DFT (r2SCAN) gives BePb3S2Te2 [R3m, #160] a hole eff. mass (directional harmonic avg.) of 0.647 m_e.
DFT-PBEsol gives Ga4S4TeSe [Imm2, #44] (remark: doubtful) a hole eff. mass (directional harmonic avg.) of 1.897 m_e.
TASK predicts that Rb2H2S [C2/c, #15] (remark: doubtful) has a hole eff. mass (directional harmonic avg.) of 3.712 m_e.
r²SCAN+rVV10 gives CdZnAl2In2O8 [Cm, #8] (remark: doubtful) a hole eff. mass (directional harmonic avg.) of 1.464 m_e.
DFT (r2SCAN) predicts that SnGe3S8 [P1, #1] (remark: doubtful: two programs disagree under PBEsol) has a hole eff. mass (directional harmonic avg.) of 1.851 m_e.
GAM gives Na3Li2InO4 [C2, #5] a hole eff. mass (directional harmonic avg.) of 1.813 m_e.
DFT-PBEsol gives K3In2Br5 [I4/mmm] a hole eff. mass (directional harmonic avg.) of 0.377 m_e, a GH of 7.36 GPa, an E_VRH of 19.38 GPa, a stiffness matrix element C11 of 27.42 GPa and a stiffness matrix element C12 of 19.33 GPa.
r²SCAN+D3(BJ)-ATM predicts that Sr4YSc7O16 [Pm, #6] has a hole eff. mass (directional harmonic avg.) of 2.080 m_e.